When the (001) surface of Nb3Ga2C (P4132) (5.3 Å film) is calculated with PET-OMAD-S (machine-learned potential), the surface energy is 2.45 J/m².

When the AlCCo2Y (100) surface (Cmcm) (slab thickness = 3.8 Å) is calculated with r²SCAN, the surface energy is 2.04 J/m².